MgZnSn (P6₃mc, hexagonal) by DFT-PBEsol -> elastic constant C33 91.03 GPa, elastic constant C44 24.60 GPa, Drude plasma energy (mean over directions) 4.895 eV, Drude plasma energy (in the basal plane) 5.115 eV, Drude plasma energy (along c) 4.423 eV, resistivity times mean free path, ρλ (mean over directions) 17.30 10⁻¹⁶ Ω m²
NbCoGe (P6₃mc, hexagonal) by hybrid DFT (HSE06) -> elastic constant C33 259.5 GPa, elastic constant C44 112.4 GPa, Poisson's ratio (Hill average) 0.271, longitudinal speed of sound in a polycrystal 6.181 km/s, transverse speed of sound in a polycrystal 3.465 km/s, elastic Debye temperature 473.6 K
SrNi₂B₂N (I4/mmm, tetragonal) by hybrid DFT (HSE06) -> elastic constant C33 276.0 GPa, elastic constant C44 86.12 GPa, Poisson's ratio (Hill average) 0.276, longitudinal speed of sound in a polycrystal 6.572 km/s, transverse speed of sound in a polycrystal 3.653 km/s, elastic Debye temperature 541.6 K
Mg₂LaAs₂ (P3̄m1, trigonal) by DFT (r2SCAN) -> elastic constant C33 112.3 GPa, elastic constant C44 52.83 GPa, Poisson's ratio (Hill average) 0.241, longitudinal speed of sound in a polycrystal 5.126 km/s, transverse speed of sound in a polycrystal 2.995 km/s, elastic Debye temperature 342.5 K
Ag2Ni3Zn (P4/mmm) by hybrid DFT (HSE06) (remark: doubtful: it relaxed to a cell whose proportions differ from the given one's by over 8%) -> elastic constant C33 152.3 GPa, elastic constant C44 94.95 GPa, Poisson's ratio (Hill average) 0.343, longitudinal speed of sound in a polycrystal 4.576 km/s, transverse speed of sound in a polycrystal 2.238 km/s, elastic Debye temperature 316.5 K
Ba2CaWO6 (I4/m) by DFT-PBEsol -> elastic constant C33 241.3 GPa, elastic constant C44 30.02 GPa, Poisson's ratio (Hill average) 0.321, longitudinal speed of sound in a polycrystal 5.304 km/s, transverse speed of sound in a polycrystal 2.723 km/s, elastic Debye temperature 371.5 K
NbNi₂Si₂ (I4/mmm, tetragonal) by hybrid DFT (HSE06) -> elastic constant C33 340.7 GPa, elastic constant C44 100.1 GPa, Poisson's ratio (Hill average) 0.304, longitudinal speed of sound in a polycrystal 6.972 km/s, transverse speed of sound in a polycrystal 3.701 km/s, elastic Debye temperature 528.4 K
Hf₂NbSe₆ (R3̄, rhombohedral) by rVV10 -> elastic constant C33 48.89 GPa, elastic constant C44 13.07 GPa, Poisson's ratio (Hill average) 0.234